Computed values

Within r2SCAN+rVV10 shifted to the HSE06 gap, Sc5CuTe8 in No. 216 is found to have a refractive index at long wavelengths of 3.06, an electronic permittivity of 9.35, a refractive index at 589 nm of 4.17, an onset of direct absorption at 1 per μm of 1.80 eV, a theoretical onset above band gap of 0.60 eV and an onset of direct absorption at 10 per μm of 2.21 eV.

Within r2SCAN+rVV10 shifted to the HSE06 gap, XeF7I in No. 87 is found to have a refractive index at long wavelengths of 1.65, an electronic permittivity of 2.72, a refractive index at 589 nm of 1.67, a birefringence at long wavelengths of 0.220, a birefringence at 589 nm of 0.237 and a Abbe number of 38.

In experiments on Tl2SeO4 (Pnma), the refractive index is 1.964 (at 589 nm, greatest principal value). Tl2SeO4 in P212121 was studied in r2SCAN shifted to the HSE06 gap, where its refractive index at long wavelengths equals 1.97, its electronic permittivity equals 3.90, its refractive index at 589 nm equals 2.03, its birefringence at long wavelengths equals 0.004, its birefringence at 589 nm equals 0.004 and its Abbe number equals 24.

C20H38N2O8 in No. 2 was studied in r2SCAN+rVV10 shifted to the HSE06 gap, where its refractive index at long wavelengths equals 1.60, its electronic permittivity equals 2.55, its refractive index at 589 nm equals 1.61, its birefringence at long wavelengths equals 0.070, its birefringence at 589 nm equals 0.077 and its Abbe number equals 62.

Sn2Ac2O7 in No. 227 was studied in r2SCAN shifted to the HSE06 gap, where its refractive index at long wavelengths equals 1.97, its electronic permittivity equals 3.89, its refractive index at 589 nm equals 2.01, its Abbe number equals 36, its onset of direct absorption at 1 per μm equals 4.12 eV and its theoretical onset above band gap equals 0.22 eV.

C24H16O4 in No. 5 was studied in r2SCAN+rVV10 shifted to the HSE06 gap, where its refractive index at long wavelengths equals 1.88, its electronic permittivity equals 3.54, its refractive index at 589 nm equals 1.95, its birefringence at long wavelengths equals 0.444, its birefringence at 589 nm equals 0.524 and its Abbe number equals 17.

Within r2SCAN+rVV10 shifted to the HSE06 gap, TlAuCl4 (thallium tetrachloroaurate) in No. 15 is found to have a refractive index at long wavelengths of 2.13, an electronic permittivity of 4.55, a refractive index at 589 nm of 2.27, a birefringence at long wavelengths of 0.175, a birefringence at 589 nm of 0.224 and an onset of direct absorption at 1 per μm of 2.55 eV.

Within r2SCAN+rVV10 shifted to the HSE06 gap, CeRbSe4 in No. 125 is found to have a refractive index at long wavelengths of 2.44, an electronic permittivity of 5.94, a refractive index at 589 nm of 2.78, a birefringence at long wavelengths of 0.453, a birefringence at 589 nm of 0.709 and an onset of direct absorption at 1 per μm of 2.20 eV.

Within r2SCAN+rVV10 shifted to the HSE06 gap, CeKCl5 in No. 15 is found to have a refractive index at long wavelengths of 1.82, an electronic permittivity of 3.33, a refractive index at 589 nm of 1.91, a birefringence at long wavelengths of 0.140, a birefringence at 589 nm of 0.178 and a Abbe number of 9.5.

Within r2SCAN shifted to the HSE06 gap, CdSiN2 in No. 33 is found to have a refractive index at long wavelengths of 2.21, an electronic permittivity of 4.88, a refractive index at 589 nm of 2.27, a birefringence at long wavelengths of 0.066, a birefringence at 589 nm of 0.078 and a Abbe number of 26.

NpGaCsBr6 in No. 149 was studied in r2SCAN+rVV10 shifted to the HSE06 gap, where its refractive index at long wavelengths equals 1.89, its electronic permittivity equals 3.58, its refractive index at 589 nm equals 2.56, its birefringence at long wavelengths equals 0.117, its birefringence at 589 nm equals 0.994 and its onset of direct absorption at 1 per μm equals 2.02 eV.

Within r2SCAN+rVV10 shifted to the HSE06 gap, NpCl4 (neptunium(IV) chloride) in No. 141 is found to have a refractive index at long wavelengths of 2.04, an electronic permittivity of 4.18, a refractive index at 589 nm of 2.14, a birefringence at long wavelengths of 0.109, a birefringence at 589 nm of 0.139 and a Abbe number of 11.

Yb2CaO4 in No. 62 was studied in r2SCAN shifted to the HSE06 gap, where its refractive index at long wavelengths equals 1.86, its electronic permittivity equals 3.46, its refractive index at 589 nm equals 1.88, its birefringence at long wavelengths equals 0.029, its birefringence at 589 nm equals 0.030 and its Abbe number equals 52.

Within r2SCAN shifted to the HSE06 gap + spin-orbit coupling, Rb3Bi(PO4)2 in P-3m1 is found to have a refractive index at long wavelengths of 1.72, an electronic permittivity of 2.95, a refractive index at 589 nm of 1.75, a birefringence at long wavelengths of 0.012, a birefringence at 589 nm of 0.014 and a Abbe number of 35.

Cs3BiP2O8 in No. 164 was studied in r2SCAN shifted to the HSE06 gap + spin-orbit coupling, where its refractive index at long wavelengths equals 1.76, its electronic permittivity equals 3.09, its refractive index at 589 nm equals 1.79, its birefringence at long wavelengths equals 0.012, its birefringence at 589 nm equals 0.011 and its Abbe number equals 37.

Ag2ZnI4 (silver zinc iodide) in No. 31 was studied in r2SCAN+rVV10 shifted to the HSE06 gap, where its refractive index at long wavelengths equals 2.13, its electronic permittivity equals 4.54, its refractive index at 589 nm equals 2.22, its birefringence at long wavelengths equals 0.032, its birefringence at 589 nm equals 0.039 and its Abbe number equals 17.

Within r2SCAN+U shifted to the HSE06 gap, CoLi2NaF6 in No. 1 is found to have a refractive index at long wavelengths of 1.48, an electronic permittivity of 2.18, a refractive index at 589 nm of 1.49, a birefringence at long wavelengths of 0.056, a birefringence at 589 nm of 0.063 and a Abbe number of 37.

Cd2VO7P in No. 8 was studied in r2SCAN shifted to the HSE06 gap, where its refractive index at long wavelengths equals 1.90, its electronic permittivity equals 3.61, its refractive index at 589 nm equals 1.95, its birefringence at long wavelengths equals 0.057, its birefringence at 589 nm equals 0.060 and its Abbe number equals 27.

BeZn4S5 in No. 119 was studied in r2SCAN shifted to the HSE06 gap, where its refractive index at long wavelengths equals 2.27, its electronic permittivity equals 5.17, its refractive index at 589 nm equals 2.35, its birefringence at long wavelengths equals 0.015, its birefringence at 589 nm equals 0.016 and its Abbe number equals 23.

Within r2SCAN shifted to the HSE06 gap, TaInF6 in No. 166 is found to have a refractive index at long wavelengths of 1.66, an electronic permittivity of 2.75, a refractive index at 589 nm of 1.69, a birefringence at long wavelengths of 0.030, a birefringence at 589 nm of 0.034 and a Abbe number of 31.

Cd2BaAsP in No. 156 was studied in r2SCAN+rVV10 shifted to the HSE06 gap, where its refractive index at long wavelengths equals 3.24, its electronic permittivity equals 10.5, its refractive index at 589 nm equals 3.90, its birefringence at long wavelengths equals 0.098, its birefringence at 589 nm equals 0.071 and its onset of direct absorption at 1 per μm equals 1.32 eV.

Within r2SCAN+rVV10 shifted to the HSE06 gap, LaBa2NaS4 in No. 10 is found to have a refractive index at long wavelengths of 2.19, an electronic permittivity of 4.78, a refractive index at 589 nm of 2.31, a birefringence at long wavelengths of 0.072, a birefringence at 589 nm of 0.090 and an onset of direct absorption at 1 per μm of 3.07 eV.

UCa2Rb3Te6 in No. 12 was studied in r2SCAN+rVV10 shifted to the HSE06 gap, where its refractive index at long wavelengths equals 2.49, its electronic permittivity equals 6.22, its refractive index at 589 nm equals 2.46, its birefringence at long wavelengths equals 0.159, its birefringence at 589 nm equals 0.322 and its onset of direct absorption at 1 per μm equals 1.64 eV.

C17H15NO2S in No. 2 was studied in r2SCAN+rVV10 shifted to the HSE06 gap, where its refractive index at long wavelengths equals 1.80, its electronic permittivity equals 3.24, its refractive index at 589 nm equals 1.85, its birefringence at long wavelengths equals 0.201, its birefringence at 589 nm equals 0.228 and its Abbe number equals 21.

C16H16ClNO2S2 in No. 7 was studied in r2SCAN+rVV10 shifted to the HSE06 gap, where its refractive index at long wavelengths equals 1.87, its electronic permittivity equals 3.50, its refractive index at 589 nm equals 1.95, its birefringence at long wavelengths equals 0.265, its birefringence at 589 nm equals 0.324 and its Abbe number equals 14.

Na2GeOsO6 in No. 1 was studied in r2SCAN shifted to the HSE06 gap, where its refractive index at long wavelengths equals 2.17, its electronic permittivity equals 4.69, its refractive index at 589 nm equals 2.32, its birefringence at long wavelengths equals 0.301, its birefringence at 589 nm equals 0.594 and its onset of direct absorption at 1 per μm equals 1.83 eV.

Cd2GeSe4 in I-42m was studied in r2SCAN+rVV10 shifted to the HSE06 gap, where its refractive index at long wavelengths equals 2.51, its electronic permittivity equals 6.29, its refractive index at 589 nm equals 2.74, its birefringence at long wavelengths equals 0.072, its birefringence at 589 nm equals 0.083 and its onset of direct absorption at 1 per μm equals 2.40 eV.

Within r2SCAN+rVV10 shifted to the HSE06 gap, CuAsF5 in No. 15 is found to have a refractive index at long wavelengths of 1.59, an electronic permittivity of 2.51, a refractive index at 589 nm of 1.60, a birefringence at long wavelengths of 0.158, a birefringence at 589 nm of 0.174 and a Abbe number of 48.

Within r2SCAN+U shifted to the HSE06 gap, spinel manganese gallium oxide is found to have a refractive index at long wavelengths of 1.91, an electronic permittivity of 3.64, a refractive index at 589 nm of 1.94, a Abbe number of 33, an onset of direct absorption at 1 per μm of 3.26 eV and a theoretical onset above band gap of 0.06 eV.

Within r2SCAN+rVV10 shifted to the HSE06 gap, BaGeSiS4 in No. 11 is found to have a refractive index at long wavelengths of 2.30, an electronic permittivity of 5.29, a refractive index at 589 nm of 2.41, a birefringence at long wavelengths of 0.063, a birefringence at 589 nm of 0.073 and a Abbe number of 16.

Rb2GeAs2Se6 in No. 147 was studied in r2SCAN+rVV10 shifted to the HSE06 gap, where its refractive index at long wavelengths equals 2.97, its electronic permittivity equals 8.82, its refractive index at 589 nm equals 2.60, its birefringence at long wavelengths equals 0.791, its birefringence at 589 nm equals 0.037 and its onset of direct absorption at 1 per μm equals 1.18 eV.

Within r2SCAN shifted to the HSE06 gap, Ga2Na2SiS6 in No. 43 is found to have a refractive index at long wavelengths of 2.09, an electronic permittivity of 4.37, a refractive index at 589 nm of 2.16, a birefringence at long wavelengths of 0.023, a birefringence at 589 nm of 0.028 and a Abbe number of 21.